[r2SCAN on HSE06 geometries] β-gallium(III) oxide (C2/m), Tc substitutional on Ga, charge +3, spin 1/2, on the Ga site with 4 O at a mean 1.84 Å, about Cs symmetry, nucleus: Tc with 4 O at 1.73 to 1.76 Å, part of the defect and with the most spin (remark: transition-metal guests' couplings missed their lab check; the orbital term is left out, and may be large): isotropic hyperfine coupling constant a_iso of ⁹⁹Tc = -144 MHz, technetium-99 anisotropic hyperfine coupling b (A∥ = a + 2b) = 102 MHz
[LC-ωPBE-D3(BJ)/SMD//B3LYP-D4] oxidation of the Ge–H bond in the SiGe cluster model Ge(SiH3)3–H by ClO⁻ in water, single-step oxidation in 1 M etchant, 3 extra water molecules treated explicitly (remark: this method missed its lab check; the change with temperature is unreliable; B3LYP-D4 and ωB97M-V disagree, so the saddle may be misplaced; only the oxidant's O transfer was searched, and its Cl transfer may be much faster; ωB97M-V's barriers for Ge and SiGe are far above those from measured etch rates): per-bond log10 TST rate (rate in s⁻¹) for 1 M etchant at T = 80 °C = -8.5
[rev-vdW-DF2//r2SCAN+rVV10] m-ZrO2(-111), initially bare, θ(HCl) = 3.0 nm⁻², removal of one surface atom as H2O(g), 1.33 nm² slab cell (remark: not checked against measurements; a rebuilt layer, which a real surface needn't reach; an upper bound): E_removal (easiest site found, any ligands from the surface) = 1.20 eV
[HSE06 ΔSCF on r2SCAN geometries] amorphous Ga-Zn-O with Ga:Zn = 1:5, Zn atom (neighbours O at 1.90, 1.91 and 1.98 Å; nearest metal Zn at 3.03 Å; 3.19 Å from the defect) at interstitial H (charge +1; as a hydroxyl; nearest metals Zn at 2.5 Å, Zn at 2.6 Å, Zn at 2.6 Å, Zn at 2.7 Å and Zn at 2.7 Å) (remark: not checked against measurements; a learned potential made the glass; includes a lasting rearrangement of the glass; without the cell's charged background, about 0.2 eV higher per unit of positive charge): Zn 2p core-level binding energy shift relative to the Zn average in the defect-free film = 0.83 eV
[RPBE ΔSCF on r2SCAN+rVV10 geometries] uncovered (110) face of tantalum, C atom (in CO; bonded to O, and to 4 Ta of the surface) of the adsorbed product of the step Mo(CO)6 → Mo(CO)5* + CO*, adsorbed at an areal density of 0.81/nm² (remark: its lab check passed, but had no case like this; the product may have lower forms): C 1s binding energy (referenced to the Fermi level, calibrated to one measured line) = 284.13 eV
[r2SCAN+rVV10] T-phase (P4mm) PbZr0.5Ti0.5O3 (001) layer between two grounded Au (001) contacts, 17 cation planes thick, ending in PbO, ordered alloy, fcc Au strained to fit the film, abrupt single-domain model, at the interface that the polarization points away from (remark: not checked against measurements): density of atomic contacts across the interface between film-side O and electrode-side Au = 6.3 per nm², min. contact length (film O to electrode Au) = 2.07 Å, interatomic distance averaged over O(film)···Au(electrode) contacts = 2.11 Å, density of atomic contacts across the interface between film-side Pb and electrode-side Au = 6.3 per nm², min. contact length (film Pb to electrode Au) = 2.82 Å, interatomic distance averaged over Pb(film)···Au(electrode) contacts = 2.82 Å
[r2SCAN with HSE06 band edges] magnesium aluminate spinel (Fd-3m), Zn substitutional on Mg, at the chemical-potential limit giving the lowest formation energy, Δμ(Zn) = 0 eV, Δμ(Mg) = -2.5 eV (elemental references) (remark: the defect may not keep this charge in a larger cell; not checked against measurements): formation energy at the VBM for charge state -1 = 7.94 eV
[r²SCAN] amorphous Ga-Zn-O with Ga:Zn = 1:1, O atom (bonded to 1 Ga and 2 Zn; 3.05 Å from the defect) at an O vacancy with one H 4.0 Å away (charge -1; as H on metal; the missing O was bonded to 2 Ga and 2 Zn; the metals nearest to the vacant site are Ga at 1.3 Å, Zn at 1.8 Å, Zn at 2.1 Å, Zn at 3.2 Å and Zn at 3.4 Å) (remark: such values missed their lab check; a learned potential made the glass; metals trap two of the electrons): NQCC C_Q for ¹⁷O = 4.69 MHz, EFG asymmetry parameter η = 0.51
[PBEsol + non-self-consistent spin-orbit coupling on rescaled r2SCAN geometries] cubic osmium monosilicide (Pm-3m), freestanding 1.87 nm thick membrane with (110) surface orientation, made, conduction along [1-10] at 300 K, 9 atomic planes thick (remark: not checked against measurements): G_ball/W = 9.45 G₀/nm, area-specific ballistic conductance G_bal/A = 0.392 ×10¹⁵ S/m², ratio of ballistic conductance per cross-sectional area to that of the bulk = 1.14, CRTA conductivity divided by the bulk value at identical τ = 0.601
[RPBE//rev-vdW-DF2] the reaction 3 Ni(iPr-amd)2(g) + AlCl3(g) + 3/2 H2(g) → Ni3Al(s) + 3 HiPr-amd(g) + 3 CH3CHCH2(g) + 3 CH3CCH(g) + 3 CH3CN(g) + 3 HCl(g) + 3 NH3(g), HiPr-amd: N,N'-diisopropylacetamidine, iPr-amd: N,N'-diisopropylacetamidinate (remark: this method missed its lab check, putting depositions too far uphill): ΔE_rxn (electronic) = 4.84 eV, thermodynamic driving force as ΔG of reaction at 200 °C, each gas at 1 bar = -6.60 eV, thermodynamic driving force as ΔG of reaction at 300 °C, each gas at 1 bar = -8.78 eV, thermodynamic driving force as ΔG of reaction at 400 °C, each gas at 1 bar = -10.93 eV
[GGA-PBEsol] planar-constrained hexagonal h-AlN with 16.7% of the cations replaced by Be and 16.7% by Sn, fully relaxed, single Al32Be8Sn8N48 SQS (remark: not checked against measurements): E − E_wz = 265.3 meV per formula unit
[LAK on r2SCAN geometries] amorphous 10:1:1 indium-gallium-zinc oxide, O atom (bonded to 3 In; 3.68 Å from the defect) at an O vacancy (charge 0; the missing O was bonded to 2 In, 1 Ga and 1 Zn; nearest metals In at 1.4 Å, Ga at 1.7 Å, In at 2.5 Å, Zn at 2.6 Å and In at 3.5 Å) (remark: such values missed their lab check; a learned potential made the glass): NQCC C_Q for ¹⁷O = 4.62 MHz
[r2SCAN+rVV10//rev-vdW-DF2] the reaction Al(CH3)3Cl* → Al(CH3)2Cl* + CH3* on Al-terminated Ni2Al3(10-11) (remark: the same calculation in rev-vdW-DF2 missed its lab check; no saddle, as the path falls straight to the products): E_a along the proposed path (from the adsorbed reactant) = 0.00 eV
[r2SCAN molecular dynamics] initially bare TiN(100), then modified (N replaced by 3 F: 1.4 per nm²), recoil ejection of Ti from the surface, kick along the outward normal to the Ti atom, which has 4 Ti-N and 1 Ti-F bonds to the surface and lies 2.04 Å below the highest atom, 0.71 nm² cell at 0 K, one trajectory after a recoil of 9.235 eV: upward displacement of the Ti atom at 8.86 fs = 0.53 Å, upward displacement of the Ti atom at 18.52 fs = 1.06 Å, upward displacement of the Ti atom at 27.3 fs = 1.51 Å, upward displacement of the Ti atom at 39.45 fs = 2.04 Å, upward displacement of the Ti atom at 54.19 fs = 2.57 Å, upward displacement of the Ti atom at 68.17 fs = 3.00 Å
[r2SCAN+rVV10] bare SrO-terminated tetragonal SrTiO3(001) after adsorption of 2.5 HF per nm², reaction HF(g) → HF(surface, split or whole), 1.21 nm² slab cell (remark: not checked against measurements): cumulative average reaction energy up to this coverage, starting from zero = -2.23 eV, mean differential reaction energy over the coverage step from 0.8 per nm² to this coverage = -2.19 eV
[ωB97M-V/SMD//B3LYP-D4 with no outer waters] aqueous conversion of [Hg(C5H7O2)(H2O)3]⁺ (roughly seesaw, singlet, ligand bound by 1 C) to [Hg(C5H7O2)(H2O)2]⁺ (T-shaped, singlet, ligand bound by 1 C), balanced by liquid water; ligand, in any protonation state: acetylacetonate (remark: not checked against measurements): standard Gibbs free energy change at 25 °C = 2.0 kJ mol⁻¹